Calculations on Ag on Ga's site in Ag2GaBO4 (I-4) with DFT-HSE06 (remark: further charges may be stable) yield a (0/1-) level relative to the valence band maximum of 1.12 eV, a (0/1-) level's depth below the conduction band minimum of 0.95 eV, a (1-/2-) level relative to the valence band maximum of 1.95 eV and a (1-/2-) level's depth below the conduction band minimum of 0.12 eV.
With r2SCAN with HSE06 band edges, we obtain for As on Si's site in BeZnSi2P4 (I-4) (site 2d at 0 0.5 0.75) a (1+/0) level relative to the valence band maximum of 1.57 eV and a (1+/0) level's depth below the conduction band minimum of 0.40 eV.
Calculations on a vacant Li site in hexagonal lithium magnesium osmium hydride (LiMg₄Os₂H₁₃) (P6₃/mmc, hexagonal) with DFT-HSE06 yield a (1+/1-) level relative to the valence band maximum of 1.96 eV and a (1+/1-) level's depth below the conduction band minimum of 2.63 eV.
With r2SCAN with HSE06 band edges, we obtain for a N dopant on a S site in trigonal ordered ZnSe₀.₅S₀.₅ (P3m1, trigonal) a (0/1-) level relative to the valence band maximum of 0.13 eV and a (0/1-) level's depth below the conduction band minimum of 2.53 eV.
Calculations on B on Be's site next to a vacancy of O in wurtzite BeO (P63mc) with DFT-r2SCAN (remark: B_Be–v_O can rearrange into a lower defect) yield a (3+/1+) level relative to the valence band maximum of 2.51 eV and a (1+/1-) level relative to the valence band maximum of 5.92 eV.
Calculations on an O dopant on a P site in tetragonal ordered In₀.₅Al₀.₅P (I4̄2d, tetragonal) with DFT-HSE06 yield a (1+/1-) level relative to the valence band maximum of 1.29 eV and a (1+/1-) level's depth below the conduction band minimum of 1.07 eV.
Calculations on a La dopant on a Zr site in baddeleyite (ZrO₂) with PBE0 yield a (0/1-) level relative to the valence band maximum of 1.11 eV.
With DFT-HSE06, we obtain for Cl on O's site in Bi6TeO12 (R-3) (site 18f at 0.04 0.2 0.39) a (1+/1-) level relative to the valence band maximum of 2.09 eV and a (1+/1-) level's depth below the conduction band minimum of 1.43 eV.
Calculations on a Co dopant on an Er site in rhombohedral potassium erbium oxide (KErO₂) (R3̄m, rhombohedral) with r2SCAN with HSE06 band edges (remark: further charges may be stable; 4f levels left out) yield a (0/1-) level relative to the valence band maximum of 2.30 eV, a (0/1-) level's depth below the conduction band minimum of 3.34 eV, a (1-/2-) level relative to the valence band maximum of 4.53 eV and a (1-/2-) level's depth below the conduction band minimum of 1.11 eV.
With DFT-HSE06, we obtain for I vacancy in Sr4BiI5 (C2/m) (site 4i at 0.33 0 0.65) a (1+/0) level relative to the valence band maximum of 1.20 eV and a (1+/0) level's depth below the conduction band minimum of 0.78 eV.
Calculations on O on N's site in C17H16N2 (P-1) (site 2i at 0.17 0.87 0.19) with r2SCAN+rVV10 with HSE06 band edges yield a (1+/0) level relative to the valence band maximum of 0.92 eV, a (1+/0) level's depth below the conduction band minimum of 2.66 eV, a (0/1-) level relative to the valence band maximum of 3.33 eV and a (0/1-) level's depth below the conduction band minimum of 0.25 eV.
With DD-RSH-CAM, we obtain for a vacant H site in triclinic C₁₀H₁₂CdN₄O₄ (P1̄, triclinic) (site 2i at 0.32 0.55 0.2) a (1+/0) level relative to the valence band maximum of 3.65 eV, a (1+/0) level's depth below the conduction band minimum of 3.11 eV, a (0/1-) level relative to the valence band maximum of 3.97 eV and a (0/1-) level's depth below the conduction band minimum of 2.79 eV.
With DD-RSH-CAM, we obtain for a Ta dopant on a W site in 3R-WSe₂ (R3m, rhombohedral) a (0/1-) level relative to the valence band maximum of 0.09 eV and a (0/1-) level's depth below the conduction band minimum of 1.45 eV.
Calculations on Br on S's site in Pd3P2S8 (P-3m1) (site 2d at 1/3 2/3 0.6) with DFT-HSE06 (remark: further charges may be stable) yield a (1+/1-) level relative to the valence band maximum of 1.96 eV and a (1+/1-) level's depth below the conduction band minimum of 0.63 eV.
Calculations on a vacant O site in columbite TiO₂ with DFT-HSE06 (remark: further charges may be stable) yield a (2+/1+) level relative to the valence band maximum of 3.57 eV and a (2+/1+) level's depth below the conduction band minimum of 0.63 eV.
Calculations on a vacant In site in tetragonal In₂AgPSe₂ (I4̄m2, tetragonal) with r2SCAN+rVV10 with HSE06 band edges (remark: further charges may be stable) yield a (1+/1-) level relative to the valence band maximum of 0.39 eV and a (1+/1-) level's depth below the conduction band minimum of 0.46 eV.